Simulation summary

At the PBEsol level, the Sr-Mg compound Sr5Mg in P4/mmm, tetragonal shows a DOS near EF (about ±0.2 eV) of 1.302 states/eV per atom, an isotropic shear modulus μ (Hill approximation) of 5.95 GPa, a polycrystalline Young's modulus (Hill) of 15.65 GPa, an elastic stiffness constant C11 of 24.45 GPa, an elastic stiffness constant C12 of 3.99 GPa and an elastic stiffness constant C13 of 13.62 GPa. According to r²SCAN, ordered Nb0.5Ta1.5Si in Fmm2, orthorhombic has a DOS near EF (about ±0.2 eV) of 0.531 states/eV per atom and a direction-averaged ρλ of 19.18 10⁻¹⁶ Ω m².